## Pt2Pd2Sr2P3 (space group I-4m2)
DFT (r2SCAN) results
real part of the dielectric function at 633 nm: 2.5
imaginary part of the dielectric function at 633 nm: 17

## V4N3 (space group I4/mmm)
DFT (r2SCAN) results
real part of the dielectric function at 633 nm: -3.7
imaginary part of the dielectric function at 633 nm: 28

## IrRh2Co2Ca2B4 (space group Fmmm)
DFT (r2SCAN) results
real part of the dielectric function at 633 nm: 0.99
imaginary part of the dielectric function at 633 nm: 14

## HfZrBiP (space group P63mc)
DFT (r2SCAN) results
real part of the dielectric function at 633 nm: 5.1
imaginary part of the dielectric function at 633 nm: 17

## Sc3AsP2 (space group P-3m1)
DFT (r2SCAN) results
real part of the dielectric function at 633 nm: 8.7
imaginary part of the dielectric function at 633 nm: 13

## Ga4AgY5 (space group P4/mmm)
DFT (r2SCAN) results
real part of the dielectric function at 633 nm: -2.9
imaginary part of the dielectric function at 633 nm: 26

## Au3Ag (space group I4/mmm)
DFT (r2SCAN) results
real part of the dielectric function at 633 nm: -13
imaginary part of the dielectric function at 633 nm: 2.0

## Rh3OsPa4 (space group Pmm2)
DFT (r2SCAN) results
real part of the dielectric function at 633 nm: 6.2
imaginary part of the dielectric function at 633 nm: 25

## Ca2Pd3PtSb4 (space group P-4m2)
DFT (r2SCAN) results
real part of the dielectric function at 633 nm: -6.2
imaginary part of the dielectric function at 633 nm: 7.8

## Cr3WV2 (space group Cmmm)
DFT (r2SCAN) results
real part of the dielectric function at 633 nm: 18
imaginary part of the dielectric function at 633 nm: 31

## TaReSi (space group Ima2)
DFT (r2SCAN) results
real part of the dielectric function at 633 nm: 19
imaginary part of the dielectric function at 633 nm: 26

## Ga4PtRh3La2 (space group P-4m2)
DFT (r2SCAN) results
real part of the dielectric function at 633 nm: 0.99
imaginary part of the dielectric function at 633 nm: 16

## La4P2SeBr (space group P2/m)
r2SCAN+rVV10 results
real part of the dielectric function at 633 nm: 1.1
imaginary part of the dielectric function at 633 nm: 1.6

## NiNbGe (space group I4/mmm)
DFT (r2SCAN) results
real part of the dielectric function at 633 nm: 6.1
imaginary part of the dielectric function at 633 nm: 25

## PdHf2Si2 (space group P4/mbm)
DFT (r2SCAN) results
real part of the dielectric function at 633 nm: 3.4
imaginary part of the dielectric function at 633 nm: 19

## Ag4Au3In (space group Immm)
DFT (r2SCAN) results
real part of the dielectric function at 633 nm: -16
imaginary part of the dielectric function at 633 nm: 4.9

## ordered NbW0.25Mo0.75 (space group P4/mmm)
DFT (r2SCAN) results
real part of the dielectric function at 633 nm: -3.8
imaginary part of the dielectric function at 633 nm: 19

## Ti8GaN4 (space group I4/m)
DFT (r2SCAN) results
real part of the dielectric function at 633 nm: 2.2
imaginary part of the dielectric function at 633 nm: 19

## Y2RhPt3Ga4 (space group P-4m2)
DFT (r2SCAN) results
real part of the dielectric function at 633 nm: -2.9
imaginary part of the dielectric function at 633 nm: 15

## Sn4Ru4Sr3 (space group I-43m)
DFT (r2SCAN) results
real part of the dielectric function at 633 nm: 0.00
imaginary part of the dielectric function at 633 nm: 12

## SrMg9Zn3 (space group C2/m)
DFT (r2SCAN) results
real part of the dielectric function at 633 nm: -24
imaginary part of the dielectric function at 633 nm: 18

## TiRuAs (space group Pnma)
DFT (r2SCAN) results
real part of the dielectric function at 633 nm: 6.2
imaginary part of the dielectric function at 633 nm: 25

## GaIrMg (space group P-6m2)
DFT (r2SCAN) results
real part of the dielectric function at 633 nm: 1.4
imaginary part of the dielectric function at 633 nm: 15

## GaNi4Ca2P3 (space group P-4m2)
DFT (r2SCAN) results
real part of the dielectric function at 633 nm: -3.5
imaginary part of the dielectric function at 633 nm: 10